DFT results

| formula | symmetry | functional | atomic volume [Å^3/atom] |
|---|---|---|---|
| AsNi2GaO6 | R3, rhombohedral | DFT-PBEsol | 10 |
| Pd6ScGe2 | P-62m, hexagonal | DFT-PBEsol | 15 |